Computed values

zinc-blende InP [F-43m], Sc on In's site
functional: r2SCAN+rVV10 with HSE06 band edges
only stable charge state: 0.00 e

alpha-GeTe [R3m], Cd on Ge's site
functional: HSE06
remark: a further charge may be stable; this method missed its lab check
only stable charge state: 0.00 e